First-principles data

| crystal | system | method | remark | Zr 3d XPS shift relative to the mean line of pristine orthorhombic Hf₀.₅Zr₀.₅O₂ [eV] |
|---|---|---|---|---|
| o-Hf₀.₅Zr₀.₅O₂(100) on a-SiO₂ | Zr atom (bonded to 6 O at 2.04 to 2.28 Å; 3.8 Å from the defect's centre; 1.4 Å into the orthorhombic Hf0.5Zr0.5O2 from the interface) at an O vacancy with added H (charge +3; 1.4 Å into the amorphous SiO2 from the interface) in a stack | HSE06 ΔSCF | atoms' shifts narrowly missed their lab check; one small model of the interface; the alloy is an ordered stand-in; includes a wider rearrangement of the stack; atoms move off their sites; the passivant doesn't stay bonded at the defect | 0.96 |